First-principles data

## SiTe (Pnma)
r2SCAN+D4 results
bulk modulus B0: 21 GPa

## Bi2Mg4O9 (P-3c1), (01-12) surface
band alignment in G0W0 (on r2SCAN's bands) results
E_vac − E_VBM at the G0W0 level: 7.97 eV
EA (G0W0): 4.60 eV